## orthorhombic PdS₂
r2SCAN results
remark: doubtful: it includes the strain energy of another functional's geometry
ΔHf: -0.36 eV atom⁻¹
experiment: formation enthalpy = -81.2 kJ/mol (298 K)

## FeSr₂O₄(001) slab in I4/mmm, 12.4 Å film
PET-OMat-S (machine-learned potential) results
surface energy per unit area: 0.52 J m⁻²

## zinc-blende BiGa(110) slab in F-43m, 4.6 Å film
PBE results
surface energy per unit area: 0.26 J m⁻²

## AlLaGe(110) slab in I4₁md, 6.0 Å film
LDA results
workfunction: 3.69 eV

## Mo3CrN4 in P-3m1, neutral O interstitial, 32-atom cell
PBEsol results
largest displacement magnitude among host-lattice atoms: 0.453 angstrom

## AlAs, (110) film, about 8 Å thick, with N for the outermost As
PBEsol results
avg. NN distance rNN: 2.061 angstrom
vertical height h between the lowest and highest atoms: 4.575 angstrom
distance from a substituent to the closest unsubstituted atom of the slab: 1.855 angstrom

## SnSi2GeO8 in P1
r2SCAN results
ΔHf: -2.30 eV atom⁻¹

## Pb₂Sn₂P₂BrCl in P2/m
r2SCAN results
volume per atom: 27.8 Å^3/atom

## Al₃PAs₂ in P3m1
LDA results
a-axis lattice constant: 3.944 angstrom
c lattice constant: 19.32 angstrom

## HfZrN2 in P-6m2, (11-20) surface, 4.7 Å film
PBE results
density of states within about 0.2 eV of the Fermi energy: 0.647 states/eV per atom

## Al₂PAs(11-20) slab in R3m, 15.8 Å film
RPBE results
EA: 4.30 eV

## Fe3Ni, (111) film, about 8 Å thick
PBEsol results
workfunction: 5.07 eV

## WMoCSi in P3m1, neutral C interstitial, 36-atom cell, from the pure elements
PET-OMat-S (machine-learned potential) results
energy of formation: 1.90 eV

## NiFeB₂(010) slab in Amm2, 7.1 Å film
PBEsol results
workfunction: 4.81 eV

## Pt₃S₂Se₄ in P3m1, Br at the Se position (Br_Se) (site 4 of 4), 25% Br
LDA results
density of states within about 0.4 eV of the Fermi energy: 0.426 states/eV per atom

## InAgCs₂Br₂Cl₄ in I4/mmm
RPBE results
mh* (harmonic average over directions): 0.733 m_0
maximum zone-centre phonon frequency ω_max of the modelled cell: 219.9 cm^-1

## NiCoPt₆Ge₄Si₄ in Cm
r2SCAN results
density of states within about 0.4 eV of the Fermi energy: 0.271 states/eV per atom

## GaIn₅N₃As₃ in P31m
LDA results
ΔHf: 0.04 eV atom⁻¹

## TiSi(100) slab in Cmmm, 7.3 Å film
PBEsol results
density of states within about 0.2 eV of the Fermi energy: 0.734 states/eV per atom

## GeSi₃O₈ in C2, Ga at the Si position (Ga_Si) (site 1 of 2), 1 in 12
r2SCAN results
cell spin magnetic moment: 1 Bohr magnetons
maximum local spin moment: 0.164 Bohr magnetons

## Bi₂Te₃ in R-3m
HSE06 results
calculated bandgap: 0.56 eV
experiment: band gap = 0.15 eV (tellurobismuthite)

## TaAs in I41md, (110) surface, 7.3 Å film
MS2 results
workfunction: 4.26 eV

## Al₅GaAs₂P₄ in Cm
LDA results
density of states within about 0.4 eV of the Fermi energy: 0.233 states/eV per atom

## ZnCo₂MnF₈ in Pm
SevenNet-0 (machine-learned potential) results
Hill shear modulus: 25.87 GPa
VRH Young's modulus: 70.37 GPa
maximum zone-centre phonon frequency ω_max of the modelled cell: 446.4 cm^-1
mixing enthalpy with respect to P2/m Co₃ZnF₈ and P2/m Mn₃ZnF₈: -0.086 meV per atom
Poisson's ratio νH in the Hill approximation: 0.360
longitudinal wave velocity of the polycrystalline aggregate: 5.257 km/s

## In₂AuAg₅ in C222
PBEsol results
average distance from Ag to its 12 nearest neighbors: 2.928 angstrom

## InGaSe3 in R32, Si substituting for Ga, 1 in 6
PBEsol results
density of states within about 0.4 eV of the Fermi energy: 0.203 states/eV per atom

## Cs6InAs3 in P21/m, (010) surface, 12.9 Å film
r2SCAN results
ionization potential: 1.77 eV

## LiOH in P4/nmm, sheet, 2 layers
HSE06+D4 results
calculated bandgap: 5.39 eV

## Zr2SSe2Te in P3m1
HSEsol results
calculated largest energy gap near the Fermi level: 0.308 eV
calculated electronic gap between occupied and empty levels: 0.308 eV

## Ga₂AlIn₃P₃As₃ in Cm
HSE06@PBE results
calculated minimum direct band gap: 0.943 eV

## L12 SnPd₃ in Pm-3m, neutral Sn-on-Pd antisite defect (Sn_Pd), 32-atom cell
PBE results
average outward movement of the atoms coordinating the defect site: 0.026 angstrom
largest displacement magnitude among host-lattice atoms: 0.179 angstrom

## BiSnCuAu in P3m1
r2SCAN results
density of states within about 0.2 eV of the Fermi energy: 0.435 states/eV per atom